First-principles data

gaseous HfCl3(NiPr2)⁻, doublet, anion of: trichloro(diisopropylamido)hafnium / ωB97X-D3(BJ) / largest Cl-Hf-N angle: 133 degrees
gaseous HfCl4(NCMe), name: (acetonitrile)tetrachlorohafnium / ωB97X-D3(BJ) / largest Cl-Hf-N angle: 180 degrees
gaseous HfCl3(NH3), name: amminetrichlorohafnium / ωB97X-D3(BJ) / largest Cl-Hf-N angle: 146 degrees